Calculations on monoclinic Sr₃Lu₄O₉ (space group P2/m) with r2SCAN0 yield a static ε_r of 11.3.